r2SCAN + SOC run on MgHg3Te4 [I-42m, No. 121], holes (remark: The undoped crystal's own electrons and holes change the coefficient by 10 μV/K or more up to 10¹⁸ per cm³ at 300 K, up to 10¹⁹ at 600 K and up to 10¹⁹ at 900 K, and the second set's often at heavier doping and lower temperature too. Those values, of which some even have their sign reversed, hang on the gap, and on giving electrons and holes the same relaxation time. r2SCAN usually makes a gap too narrow. HSE06 gives these bands a gap of 0.54 eV) finished: Seebeck coefficient at 300 K (doping 1e+18 per cm³) = 442 μV/K, Seebeck coefficient at 300 K (doping 1e+19 per cm³) = 266 μV/K, Seebeck coefficient at 300 K (doping 1e+20 per cm³) = 103 μV/K, Seebeck coefficient at 300 K (doping 1e+21 per cm³) = 31 μV/K
r2SCAN + SOC run on strontium zinc tantalate [P-3m1, No. 164], electron carriers finished: Seebeck coefficient at 300 K (doping 1e+18 per cm³) = -474 μV/K, Seebeck coefficient at 300 K (doping 1e+19 per cm³) = -280 μV/K, Seebeck coefficient at 300 K (doping 1e+20 per cm³) = -117 μV/K, Seebeck coefficient at 300 K (doping 1e+21 per cm³) = -62 μV/K
r2SCAN + SOC run on ErS2 [P4/nmm, No. 129], electron carriers (remark: The undoped crystal's own electrons and holes change the coefficient by 10 μV/K or more up to 10²¹ per cm³ at 300 K, up to 10²¹ at 600 K and up to 10²¹ at 900 K, and the second set's often at heavier doping and lower temperature too. Those values, of which some even have their sign reversed, hang on the overlap, and on giving electrons and holes the same relaxation time. r2SCAN can close a real gap) finished: Seebeck coefficient at 300 K (doping 1e+18 per cm³) = 1 μV/K, Seebeck coefficient at 300 K (doping 1e+19 per cm³) = 1 μV/K, Seebeck coefficient at 300 K (doping 1e+20 per cm³) = 0 μV/K, Seebeck coefficient at 300 K (doping 1e+21 per cm³) = 1 μV/K
HSE06 + SOC run on ZnPtF6 [R-3, No. 148], electron carriers finished: Seebeck coefficient at 300 K (doping 1e+18 per cm³) = -701 μV/K, Seebeck coefficient at 300 K (doping 1e+19 per cm³) = -502 μV/K, Seebeck coefficient at 300 K (doping 1e+20 per cm³) = -306 μV/K, Seebeck coefficient at 300 K (doping 1e+21 per cm³) = -128 μV/K